Calculated properties

Within rev-vdW-DF2//r2SCAN+rVV10, the reaction O-H* + benzaldehyde → O-(benzaldehyde·H)* on methyl-terminated amorphous SiO2 with residual OH (2.8 Si-CH3 and 1.4 OH per nm²), a model of SiOCH (supercell area of 1.45 nm²) (remark: r2SCAN+rVV10 missed its lab check on barriers; one patch of a glass that a learned potential made; the slab may have a lower form) is found to have an apparent activation energy relative to the separated reactants of 0.67 eV.